Computed values

When an O atom (bonded to 3 In and 1 Zn; 3.25 Å from the defect) at an O vacancy (charge +2; the missing O was bonded to 1 In, 1 Ga and 1 Zn; nearest metals Ga at 1.7 Å, Zn at 2.4 Å, In at 2.9 Å, Zn at 3.1 Å and In at 3.6 Å) in InGaZnO4 (amorphous, quench rate = 270 K/ps) is calculated with r²SCAN (remark: not checked against measurements; a learned potential made the glass; the structure isn't a minimum in HSE06; without the cell's charged background, about 0.2 eV higher per unit of positive charge; with the core hole its sign may differ), the initial-state chemical shift of the O 1s binding energy from its mean in the defect-free film is 0.66 eV and the change in the atom's initial-state O 1s binding energy on introducing the defect is 0.01 eV.